compound & space group & system & theory & remark & result \\
\hline
amorphous In-Zn-O with In:Zn = 1:1 & - & O atom (bonded to 2 In and 2 Zn; 3.79 Å from the defect) at an O vacancy holding one H (charge -1; as H on metal; the missing O was bonded to 3 In; nearest metals In at 2.1 Å, In at 2.2 Å, In at 2.3 Å, Zn at 3.1 Å and Zn at 3.2 Å) & LAK on r²SCAN geometries & such values missed their lab check; a learned potential made the glass; it may ionize in a larger cell; metals trap two of the electrons, and in HSE06 such forms are almost never as stable as charge +1 & electric quadrupole coupling constant C_Q of the O-17 nucleus -1.45 MHz \\
short-circuited W(110)/Hf$_{0.5}$Zr$_{0.5}$O$_2$(001)/W(110) capacitor with a polar Pca2_1 film & - & 8 cation planes thick, ordered alloy, bcc W strained to fit the film, abrupt single-domain model, polarization counted from cubic fluorite, with Ti in place of all the outermost cations at its top interface & TASK on r²SCAN+rVV10 geometries & not checked against measurements; such voltages were far off in lab checks, mostly with the wrong sign & built-in potential difference at zero D field (electron SBH, top minus bottom) 0.20 V \\
reaction Mo((CH$_3$)$_3$CN)2(N(CH$_3$)$_2$)2* → Mo((CH$_3$)$_3$CN)2(CH$_3$NCH$_2$)(N(CH$_3$)$_2$)* + H* on Mo(321) precovered with 16.2 B per nm² & - & periodic surface cell of 1.67 square nanometres & r²SCAN+rVV10//rev-vdW-DF2 & the same calculation in rev-vdW-DF2 missed its lab check on clean surfaces' barriers; an adsorbed state may be short-lived; the barrier may be far too high, as the path may not begin at the reactant's lowest pose; only an estimate, as no saddle converged & transition-state energy relative to the adsorbed reactant 1.65 eV \\
Sb_Ta substitutional defect in amorphous Ni$_{50}$Ta$_{50}$ & - & mean of the per-site values & RPBE on r²SCAN geometries & the same calculation in r2SCAN missed its lab check; a learned potential made the glass; only 2 sites gave a value; sites were chosen for an easy hop of the host's atom & Q − Q$_{self}$ for the vacancy hop, with Ta as the self-diffusing atom (barrier difference less binding) -0.46 eV \\
amorphous InGaZnO$_4$ with a surface OH density of 6.9 nm⁻² & - & loss peak (mostly the O-H stretch of weakly hydrogen-bonded OH bonded to Ga) in the infrared difference spectrum (after less before, reacting groups only, field normal to the surface, 20 cm-1 line width) of the step O-H* + O-AlMe2* → (O)2AlMe* + CH4 (earlier: AlMe3 monomer binds at O-H and loses Me as CH4), slab model with a cell area of 1.2 nm² & r²SCAN+rVV10 & not checked against measurements; one small patch, and a learned potential made the glass; noisy force constants; the product may have lower forms & IR intensity loss per cell (equivalent single line of the same peak height) 17 km/mol \\
gas-phase proton-transfer reaction B(CH$_3$)$_2$(OCH$_3$) + CH$_3$OH → B(CH$_3$)(OCH$_3$)$_2$ + CH$_4$ & - & - & r²SCAN-D4//ωB97X-D3(BJ) & - & molar reaction enthalpy Δ$_r$H at T = 298 K -139.3 kJ/mol \\
[Au(NO$_3$)$_2$(H$_2$O)$_2$]+ in water & - & square planar, singlet, ligand bound by 2 O; ligand, in any protonation state: nitrate & ωB97M-V/SMD//B3LYP-D4 with no outer waters & - & Au–O(ligand) Wiberg bond index 0.48; Wiberg index of the gold–water bond 0.34 \\
gallium(III) nitride (GaN) & - & (Sc$_{Ga}$ + Be$_{Ga}$) complex, N↑ − N↓ equivalent to 1 μB at q = 0 and 0 μB at q = -1 & HISS & from an extrapolated curve; such barriers missed their lab check, and real ones can be far lower & ΔE$_b$ for e⁻ capture (Marcus), initial charge state 0 0.67 eV; E$_b$,p (classical, CC diagram, q = -1 before capture) 0.04 eV; Marcus activation energy for hole capture by the defect in charge state -1 0.02 eV \\
phenol adsorbed on Si(111), with one H on each top Si atom & - & coverage 0.87 per nm², intact & r²SCAN+rVV10 & - & surface preparation energy (distortion to the adsorption geometry) 0.01 eV; deformation energy of the adsorbate 0.00 eV; interaction term of the adsorption energy, with adsorbate and surface in their deformed geometries -0.38 eV; E$_{ads}$,nl (nonlocal dispersion part of the adsorption energy) -0.26 eV \\
decomposition of surface-bound CH$_3$OH to surface-bound CH$_2$OH and H on Ru(0001) with 2.0 coadsorbed CH$_2$CHCHCH$_2$ per nm² & - & periodic surface cell of 1.02 square nanometres & rev-vdW-DF2 & this method missed its lab check on clean surfaces' barriers & transition-state energy relative to the adsorbed reactant 0.71 eV; activation energy of the reverse reaction from the separately adsorbed products 0.92 eV \\
GaN (wurtzite), Mg content 25% and Ge content 25% of cation sites & - & zero stress, single Ga$_{24}$Mg$_{12}$Ge$_{12}$N$_{48}$ SQS, homogeneous polarization switching via the nonpolar h-BN-like phase & r²SCAN+rVV10 & - & average anion displacement during polarization switching, measured against the cations 1.257 Å; path-averaged effective charge of an anion -2.98 e \\
gas-phase reaction WO(OH)F₃ + H₂O → WO(OH)₂F₂ + HF & - & - & transition-state theory with Eckart tunneling on PBE0-D3(BJ)//ωB97X-D3(BJ) & the same calculation in ωB97M-V missed its lab check on rates & log₁₀ of the rate coefficient in cm³ molecule⁻¹ s⁻¹ at 100 °C in the high-pressure limit -15.4; log₁₀ of the rate coefficient in cm³ molecule⁻¹ s⁻¹ at 200 °C in the high-pressure limit -15.2; log₁₀ of the rate coefficient in cm³ molecule⁻¹ s⁻¹ at 300 °C in the high-pressure limit -15.1; log₁₀ of the rate coefficient in cm³ molecule⁻¹ s⁻¹ at 400 °C in the high-pressure limit -14.9 \\
gaseous SbCl3(NHMe2) & - & name: trichloro(dimethylamine)antimony & PBE0-D3(BJ)//ωB97X-D3(BJ) & not checked against measurements & vertical IE 9.05 eV; ionization energy (adiabatic, cation in loosely held pieces) 8.00 eV; vertical electron affinity EA_v 0.15 eV; EA_adiab 1.62 eV; anion VDE 3.33 eV \\
HfN/Zn$_{0.67}$Mg$_{0.33}$O/HfN stack in short circuit ((0001)-oriented wurtzite film, N-terminated (111) electrodes) & - & 8 cation layers thick, ordered alloy with zigzag minority-cation chains, rocksalt HfN strained to match the film, abrupt interfaces, single domain, layers numbered from the interface the polarization points away from & r²SCAN+rVV10 & not checked against measurements; an electrode reconstructed & mean cation Bader charge q$_{Bader}$ in cation plane 1 1.39 e; mean cation Bader charge q$_{Bader}$ in cation plane 2 1.40 e; mean cation Bader charge q$_{Bader}$ in cation plane 3 1.41 e; mean cation Bader charge q$_{Bader}$ in cation plane 4 1.41 e; mean cation Bader charge q$_{Bader}$ in cation plane 5 1.41 e; mean cation Bader charge q$_{Bader}$ in cation plane 6 1.41 e \\
hydroxylated monoclinic ZrO2(001), with 7.5 bridging OH per nm² & - & Hf atom (in C4H13HfN2O; bonded to 2 N and O, and to 3 O of the surface) of the adsorbed product of the step O-Hf(NMe2)3* + H2O → O-Hf(NMe2)2(OH)* + HNMe2 (earlier: Hf(NMe2)4 binds at O-H and loses NMe2 as HNMe2), coverage 0.93 per nm² & PBEsol ΔSCF on r²SCAN+rVV10 geometries & not checked against measurements; the product may have lower forms; less sure for a transition metal in a compound & Hf 4f7/2 BE shift vs. Hf coordinated by 4 N in a free TDMAH molecule 0.38 eV \\
amorphous mixed oxide of indium, gallium and zinc in the atomic proportions 3:2:1 & - & Ga atom (bonded to 4 O; 2.73 Å from the defect) at interstitial H (charge +1; as a hydroxyl; nearest metals Ga at 2.4 Å, In at 2.6 Å, Ga at 2.7 Å, Ga at 2.7 Å and In at 3.2 Å) & LAK on r²SCAN geometries & such values missed their lab check; a learned potential made the glass & C_Q(⁷¹Ga) -27.1 MHz \\
amorphous In-Zn-O with In:Zn = 2:1 & - & O atom (bonded to 3 In and 1 Zn; 3.00 Å from the defect) at interstitial H (charge -1; as H on metal; nearest metals In at 1.8 Å, In at 1.8 Å, In at 3.2 Å, In at 3.5 Å and In at 3.6 Å) & DFT-r2SCAN & such values missed their lab check; a learned potential made the glass; usually not the lowest form at this charge; includes a lasting rearrangement of the glass & electric quadrupole coupling constant C_Q of the O-17 nucleus 3.61 MHz; EFG asymmetry parameter η 0.44 \\
AlN:Ca,Zr (8.33 and 8.33 cat%, respectively), layered hexagonal structure with the layers fixed flat & - & epitaxially strained to the (0001) plane of the wurtzite phase at -3% biaxial strain, single Al$_{40}$Ca$_4$Zr$_4$N$_{48}$ SQS & r²SCAN+rVV10 & not checked against measurements & a-axis lattice constant 3.110 Å; c-axis lattice parameter 5.053 Å \\
a-Al$_2$O$_3$ (7.2 OH/nm²) & - & Cl atom (in Cl5Si2; bonded to Si; one of 5 alike) of the adsorbed product of the step O-H* + Si2Cl6 → O-Si(SiCl3)Cl2* + HCl (SiCl3 = trichlorosilyl), areal coverage of 0.90 per square nanometer & PBEsol ΔSCF on r²SCAN+rVV10 geometries & not checked against measurements; one small patch, and a learned potential made the glass; the surface is metastable, as it has a lower form; the product may have lower forms & ΔBE(Cl 2p3/2) vs. Cl bonded to Si in Si$_2$Cl$_6$(g) -1.24 eV \\
the reaction CH2CH* → C2H2* + H* on Al-terminated NiAl(100) & - & - & harmonic transition-state theory on optB88-vdW//rev-vdW-DF2 & the same calculation in rev-vdW-DF2 missed its lab check on barriers & base-10 logarithm of the forward reaction rate constant in s⁻¹ at 200 °C 8.4; base-10 logarithm of the forward reaction rate constant in s⁻¹ at 300 °C 9.2; base-10 logarithm of the forward reaction rate constant in s⁻¹ at 400 °C 9.8; lg(k$_{rev}$/s⁻¹) at 300 °C, site-normalised, unit coverages 4.9 \\
antipolar Pbca-Hf$_{0.75}$Zr$_{0.25}$O$_2$ with 6.25% of the host cations replaced by strontium and 3.12% of the oxygen sites left vacant to compensate & - & stress-free, Hf$_{23}$Zr$_7$Sr$_2$O$_{62}$ SQS supercell, one configuration & DFT-PBEsol & not checked against measurements & E − E_Pca2_1 -23.0 meV per formula unit \\
beta-trisilicon tetranitride & No. 176 & (P$_{Si}$ + B$_{Si}$) complex, C1 geometry, q = +1 & PBEsol at r²SCAN's lattice & the defect has a further local mode, which wasn't calculated & average P–N bond length (4 bonds of the defect P, 84-site supercell, single k-point) 1.667 Å; average B–N bond length (2 bonds of the defect B, 84-site supercell, single k-point) 1.576 Å \\
amorphous mixed oxide of indium, gallium and zinc in the atomic proportions 1:3:6 & - & Zn atom (bonded to 5 O at 1.90 to 2.32 Å), non-defective cell, melt-quench realization 7 & HSE06 on r²SCAN geometries & such values missed their lab check; a learned potential made the glass; the sign means little, as η is near 1 & ⁶⁷Zn quadrupolar coupling constant C_Q -14.1 MHz \\
aqueous OH⁻ cleaving the Si-Si bond of SiH$_2$(NH$_2$)-SiH$_3$ (silicon-rich nitride, cluster model) & - & 3 additional explicit water molecules, 1 M etchant, associative mechanism & r²SCAN-D4/SMD//B3LYP-D4 & this method missed its lab check & Gibbs free energy of activation ΔG‡ at 25 °C for the greatest climb from the reactants or any previously reached minimum 33.4 kJ/mol; log10(k$_{Eyring}$/s⁻¹) per bond at 25 °C with 1 mol/L etchant 6.9 \\